First-principles data

With rev-vdW-DF2, we obtain for Mo(321) with adsorbed Mo(CH2CCH2) a shortest bond from adsorbate Mo to surface Mo of 2.38 Å, a d(C_ads–Mo_surf), shortest of 2.19 Å, a d(H_ads–Mo_surf), shortest of 2.16 Å, a r_max(C–H), adsorbate-internal bonds of 1.14 Å, a d_max(C-C) within the adsorbate of 1.49 Å and an adsorbate Mo–C bond length of 2.45 Å.
Calculations on the Mo2N(001) slab (β phase, Mo/N termination) with MoNI adsorbed with rev-vdW-DF2 yield a shortest bond from adsorbate Mo to surface Mo of 2.67 Å, a d(I_ads–Mo_surf), shortest of 2.89 Å, a d(N_ads–Mo_surf), shortest of 1.99 Å, an adsorbate Mo–I bond length of 2.79 Å and an adsorbate Mo–N bond length of 1.77 Å.